formula & space group & functional & μ_V [μ_B] \\
\hline
orthorhombic VP₄O₁₂ & No. 60 & r2SCAN+U & 0.81 \\